With HSE06 hybrid DFT, we obtain for SbCrF₆ in R3̄, rhombohedral (remark: doubtful: it relaxed to a cell whose proportions differ from the given one's by over 8%) an energy of formation of -2.6 eV/atom.